Simulation summary

According to DFT-PBEsol, AuCuSb$_{2}$ [P$\bar{3}$m1] has a mean density of states in a window of roughly ±0.2 eV centred on E$_{F}$ of 0.423 states/eV per atom and an average band velocity magnitude at E$_{F}$ of 8.122 10⁵ m/s. According to DFT (LDA), zinc blende niobium nitride [F$\bar{4}$3m] has a mean density of states in a window of roughly ±0.2 eV centred on E$_{F}$ of 0.655 states/eV per atom and an average band velocity magnitude at E$_{F}$ of 3.901 10⁵ m/s. At the DFT-PBE level, HfZrNb$_{3}$CN$_{4}$ [Imm2] (-2% biaxial strain in the (001) plane) shows a mean density of states in a window of roughly ±0.2 eV centred on E$_{F}$ of 0.388 states/eV per atom, an elastic strain energy of 13.90 meV per atom and a mean in-plane stress σ$_{∥}$ (positive = tensile) of -9.630 GPa. According to PW91, NiAuSn$_{8}$ [C222] has a mean density of states in a window of roughly ±0.2 eV centred on E$_{F}$ of 0.437 states/eV per atom. According to DFT-PBEsol, NiCu$_{2}$Al [R$\bar{3}$m] (+1.5% uniaxial strain along [0001]) has a mean density of states in a window of roughly ±0.2 eV centred on E$_{F}$ of 0.610 states/eV per atom, an average band velocity magnitude at E$_{F}$ of 4.419 10⁵ m/s, an elastic strain energy of 1.850 meV per atom and a uniaxial stress (tension positive) of 3.422 GPa. At the DFT-PBE level, Ba$_{2}$RuPbO$_{6}$ [P4/mmm] (+3.6% uniaxial strain along [100], other dimensions held) shows a mean density of states in a window of roughly ±0.2 eV centred on E$_{F}$ of 0.156 states/eV per atom, a spin polarisation near the Fermi level of -12.12 % and a maximum spin magnetic moment on a single atom of 1.870 Bohr magnetons. At the DFT (r2SCAN) level, L12 Cu$_{3}$Ag [Pm$\bar{3}$m] (-1% biaxial strain in the (001) plane) shows a mean density of states in a window of roughly ±0.2 eV centred on E$_{F}$ of 0.266 states/eV per atom, an elastic strain energy of 1.559 meV per atom and a mean in-plane stress σ$_{∥}$ (positive = tensile) of -1.737 GPa. At the LAK level, CdHgTe2 [P4/mmm] shows a mean density of states in a window of roughly ±0.2 eV centred on E$_{F}$ of 0.393 states/eV per atom and an average band velocity magnitude at E$_{F}$ of 7.033 10⁵ m/s. According to DFT (r2SCAN), TaWNb$_{2}$P$_{4}$ [Amm2] has a mean density of states in a window of roughly ±0.2 eV centred on E$_{F}$ of 0.304 states/eV per atom. According to rSCAN, Al [Fm-3m] (at 9 GPa) has a mean density of states in a window of roughly ±0.2 eV centred on E$_{F}$ of 0.324 states/eV per atom and an average band velocity magnitude at E$_{F}$ of 15.53 10⁵ m/s. According to DFT-PBEsol, Ag$_{2}$CuSn [Pmm2] (+4.5% shear strain between [001] and [100]) has a mean density of states in a window of roughly ±0.2 eV centred on E$_{F}$ of 0.260 states/eV per atom, an elastic strain energy of 3.308 meV per atom and a τ of 1.451 GPa. At the DFT-PBE level, Ni$_{4}$As$_{3}$Bi [Pmm2] (-1.5% uniaxial strain along [100], other dimensions held) shows a mean density of states in a window of roughly ±0.2 eV centred on E$_{F}$ of 0.605 states/eV per atom, an elastic strain energy of 1.925 meV per atom and a uniaxial stress (tension positive) of -2.517 GPa.